First-principles data

Formula, Symmetry, Case, Theory, Maximum local spin moment [μ_B]
GaIn7P7As, #6, "neutral In vacancy (V_In) (site 5 of 7), 32-site supercell", LDA, 0.222